Calculations on the intermediate in the aqueous oxidation of the Ge-H bond of Ge(SiH3)F2-H (a cluster model of SiGe) by HO2⁻ (3 further explicit waters, etchant at 1 mol/L, multistep oxidation; at this point: adduct) with B3LYP-D4/C-PCM yield a Ge–H_LG distance (LG: leaving group) of 1.532 Å, a length of the new Ge-O bond of 1.867 Å and an angle between the newly formed bond and the leaving-group bond of 109 °.
Calculations on the gas-phase reaction MnCl(CO)5 → MnCl(CO)4 + CO with ωB97M(2)//PBE0-D3(BJ) (remark: this method missed its lab check) yield a bond dissociation enthalpy at 298 K of 130.8 kJ/mol.
With r2SCAN, we obtain for an O atom (bonded to 3 In and 1 Zn; 3.26 Å from the defect) at an O vacancy (charge 0; the missing O was bonded to 2 In and 2 Zn; nearest metals In at 1.4 Å, Zn at 1.8 Å, Zn at 2.6 Å, In at 2.6 Å and Zn at 3.1 Å) in amorphous In-Ga-Zn-O (In:Ga:Zn = 5:1:3) (remark: not checked against measurements; a learned potential made the glass; with the core hole its sign may differ) an initial-state O 1s core-level shift (CLS) from the mean O binding energy in the defect-free film of 0.02 eV and an initial-state O 1s core-level shift (CLS) from the same atom's binding energy in the pristine structure of 0.12 eV.
Calculations on the reaction O-H* + AlMe2(OiPr) → O-AlMe(OiPr)* + CH4 (AlMe2(OiPr) = isopropoxodimethylaluminium) at a full inhibitor layer of bis(dimethylamino)dimethylsilane (bound by SiMe2(NMe2)2 + H* → SiC4H12N* + C2H7N; 1.8 per nm²) on amorphous Al2O3 film surface with an areal OH density of 7.2/nm² (1.11 nm² cell, gas at 10 Pa) with transition-state theory on ωB97M-V//r²SCAN+rVV10 (remark: not checked against measurements; one patch of a glass that a learned potential made; the slab has a lower form; with estimated vibrations) yield a log10(net TOF / s⁻¹) at 150 °C, without competing reactions of 1.1, a log10(net TOF / s⁻¹) at 250 °C, without competing reactions of 3.3 and a log10(net TOF / s⁻¹) at 350 °C, without competing reactions of 3.5.
With B2GP-PLYP-D3(BJ)//ωB97X-D3(BJ), we obtain for the gas-phase ion-pair formation e⁻ + ZrCpBr → ZrCp⁺ + Br⁻ + e⁻ (remark: not checked against measurements) a thermochemical threshold at 0 K of 7.24 eV.
With r²SCAN-D4//ωB97X-D3(BJ), we obtain for the gas-phase ion-pair formation e⁻ + PMe2Ph → PMe2⁺ + Ph⁻ + e⁻ (remark: not checked against measurements) a thermochemical threshold at 0 K of 10.46 eV.
With HSE06 ΔSCF on r²SCAN+rVV10 geometries, we obtain for a Sn atom (in C6H19N3Sn; bonded to 3 N, and to Si of the surface) of reacted Sn(NMe2)4 (split into C6H19N3Sn (with H from the slab, on Si) and C2H6N (on Si)) on (2×1)-reconstructed Si(100) surface with one Si–OH and one Si–H per dimer, all Si–OH on the same side of the row (coverage 0.85 per nm²) (remark: its lab check passed, but had no case like this; its calibration, in a metal, may not carry over; other products may be lower) an EB(Sn 3d5/2) (adsorbate-free surface E_vac = 0, calibrated to one experimental line) of 491.22 eV.
Calculations on an O vacancy near the interface of orthorhombic Hf0.5Zr0.5O2(100) on amorphous SiO2 (5.0 Å into the amorphous SiO2 from interface 1, total charge 0, reaction: Si-Si + H2 → Si-H + H-Si) with r²SCAN+rVV10 (remark: one path at one site in one model; may include a change elsewhere in the stack; not checked against measurements) yield a ΔEIS vs. neutral site + H2(g) of -0.10 eV, an apparent activation energy relative to the separated neutral site and gas-phase H2 of 1.89 eV and an energy change from the isolated neutral site and gaseous H2 to the final state of -0.96 eV.